Calculated properties

Calculations on Mg15Ti2O14NF4 (#10) with r2SCAN yield a bulk elastic modulus of 145 GPa.
With r2SCAN+rVV10, we obtain for TlScSe2 (P63/mmc) a bulk elastic modulus of 50 GPa.